DFT results

formula & system & method & minimum H(molecule)–N(inhibitor) distance [Å] & precursor Ru height relative to the top of the undisturbed layer (highest heavy atom) [Å] & net molecular charge in the adsorbed state (Bader partitioning) [e] \\
\hline
bare (0001) face of ruthenium & bis(ethylcyclopentadienyl)ruthenium adsorbed on a full inhibitor layer of imidazole (bound by imidazole → C3H3N2* + ½ H2; 4.4 per nm²), 1.57 nm² cell & r2SCAN+rVV10 & 2.28 & 2.2 & 0.09 \\